Simulation summary

At the GGA-PBEsol level, rhombohedral Sn$_{2}$Ca (R$\bar{3}$m, no. 166) shows a bulk modulus of 41 GPa.